First-principles data

## InAl4P4As in Imm2, (010) surface, 7.9 Å film
HSE06 hybrid DFT results
calculated electronic band gap: 1.47 eV

## CdTe (010) in Pbca, no. 61, 4.6 Å thick
DFT (PBEsol) results
calculated electronic band gap: 2.26 eV
observed: bulk CdTe (sphalerite, F-43m): band gap 1.5 eV (at Γ)